At the HSE06 hybrid DFT level, the (C_O + Cuᵢ) complex in low quartz (SiO₂) (lowest-energy configuration for each charge state) (remark: the spin is unsure; not checked against measurements) shows a relaxation volume in charge state +1 with the Fermi level at the valence band maximum of 18.8 Å³ and a relaxation volume of the defect with charge +1, electron chemical potential at the CBM of 35.6 Å³.
At the r2SCAN meta-GGA level, amorphous gallium tin zinc oxide (Ga:Sn:Zn = 1:2:4 in atomic ratio) with interstitial hydrogen (E_F = E_C, 12 sampled sites capable of trapping electrons) (remark: a learned potential made the glass; not checked against measurements) shows a fraction of sites for which q = +1 is the stable charge state of 100 %.
According to r2SCAN with a full core hole, an O atom (neighbours Ga at 1.80 Å (which has 4 O), Zn at 1.90 Å (4 O), Zn at 1.97 Å (5 O)) in amorphous Ga-Zn oxide (Ga:Zn = 2:1) (defect-free, quenched sample 7, 1 eV broadening, energy scale calibrated to ZnO's measured peak) (remark: not checked against measurements; a learned potential made the glass) has a cross section at the 1st of 3 maxima in the O K-edge NEXAFS spectrum of 0.77 Mb, a σ_abs at O K-edge peak 2 of 3 of 0.89 Mb and an O K-edge XANES peak cross-section (peak 3 of 3) of 0.46 Mb.
According to HSE06-D3(BJ)//r2SCAN+rVV10 with a ωB97M-V cluster correction, the etch step (*Si)3Si(OH) + H2O(g) + H2O(g) → (*Si)2Si(OH)2 + *SiH + H2O(g) (H2O breaking the Si-Si back bond, with a second H2O as the proton's relay) on OH-passivated Si(111) with one OH per outermost Si atom (1.15 nm² supercell) (remark: r2SCAN+rVV10 missed its lab check on barriers; a barrierless path may exist; a higher saddle may lie on the way; the saddle covers only a later part of the step) has an activation energy from the adsorbed state of 2.71 eV and an energy of the transition state with respect to the infinitely separated reactants of 1.10 eV.
At the PBEsol on r2SCAN geometries level, the Ga primary knock-on atom (PKA) in GaSb (F4̄3m, #216) (PKA coordinated by 4 Sb, 144-atom supercell, 0 K, recoil about 3° off [110] and 38° from the direction to a bonded neighbor, impact parameter 0.2 Å with the Ga atom 4.3 Å ahead, single trajectory, PKA energy 8.29 eV) (remark: not checked against measurements) shows a highest potential energy of any trajectory frame, referenced to the ideal crystal of 6.11 eV.
At the RPBE//rev-vdW-DF2 level, Al–CH₃ bond cleavage in adsorbed Al(CH₃) to give adsorbed fragments on Rh(100) (remark: this method puts whole depositions too far uphill) shows a ΔE_rxn (species adsorbed separately) of 0.66 eV.
According to r2SCAN meta-GGA, an O atom (bonded to 2 In and 1 Zn; 2.64 Å from the defect) at interstitial H (charge -1; as a hydroxyl; nearest metals Ga at 2.3 Å, Zn at 2.6 Å, Ga at 2.6 Å, In at 2.8 Å and In at 2.8 Å) in non-crystalline In–Ga–Zn oxide with [In]:[Ga]:[Zn] = 2:1:3 (remark: not checked against measurements; a learned potential made the glass; metals trap two of the electrons, and in HSE06 such forms are almost never as stable as charge +1; includes a lasting rearrangement of the glass; without the cell's charged background, about 0.2 eV higher per unit of positive charge; with the core hole its sign may differ) has an initial-state O 1s binding energy relative to the average for oxygen in the defect-free film of -0.38 eV and an initial-state ΔBE(O 1s) vs. the same atom without the defect of 0.00 eV.
According to rev-vdW-DF2//r2SCAN+rVV10, the etch step XeF2(g) → F (on 1 Si) + XeF (on 1 C) (XeF2 breaking its Xe-F bond) on bare 4H-SiC(11-20) (1.07 nm² cell) (remark: not checked against measurements) has an energy of the product relative to the separated reactants of -3.90 eV.
According to r2SCAN+rVV10, the reaction Zn-O + H2 → Zn-H + H-O of one molecule with one Zn-O bond in vitreous Zn₂SiO₄ (min. found across such bonds) (remark: barely checked against measurements; a learned potential made the glass; probably about 0.2 eV too low, to judge by coupled cluster on molecules; the search is unsure in glasses with a metal; reducing the cations instead may be far more favourable; the attacked bond doesn't fully break; a higher saddle may lie on the way) has a ΔE‡ (relative to the separated gas molecule and glass) of 0.00 eV.
According to r2SCAN+rVV10, an F atom (bonded to W; one of 3 alike) of intact adsorbed WF6 on hydroxylated monoclinic ZrO₂(1̄11) surface (4.5 bridging OH/nm²) (adsorbed at an areal density of 0.75/nm²) (remark: a bond of the surface opens) has a F–W bond length of 1.85 Å and a height relative to the topmost heavy atom of the surface before adsorption of 2.4 Å.
At the r2SCAN+rVV10 level, a gain peak (mostly the antisymmetric C-H stretch of CH3 bonded to Si) in the infrared difference spectrum (after less before, reacting groups only, field normal to the surface, 20 cm-1 line width) of the step SiMe2(NMe2)2 → SiMe2(NMe2)* + NMe2* on bare monoclinic HfO2(-111) (1.3 nm² cell) (remark: such values missed their lab check in r2SCAN+rVV10; the product may have lower forms) shows a harmonic wavenumber of 3101 1/cm.
At the PBE0-D3(BJ)/SMD//B3LYP-D4 level, aq. ClO⁻ oxidation of Ge(SiH₃)₂(OH)-SiH₃ (Ge-Si bond, cluster model for SiGe) (with 3 extra water molecules treated explicitly, 1 mol L⁻¹ etchant, oxidation via a multistep mechanism) (remark: this method missed its lab check) shows a ΔG(separated reactants → reactant complex) at 25 °C of 17.7 kJ/mol, a G(TS1) − G(separated reactants) for Si–O formation at 25 °C of 39.1 kJ/mol, a G_rel (intermediate, scissile bond intact, 25 °C, zero at separated reactants) of 28.6 kJ/mol, a Gibbs energy of the second transition state relative to the separated reactants (Ge-O forms, Ge-Si breaks and O-Cl breaks, 25 °C) of 32.3 kJ/mol and a Gibbs free energy of the product complex relative to the separated reactants at 25 °C of -383.3 kJ/mol.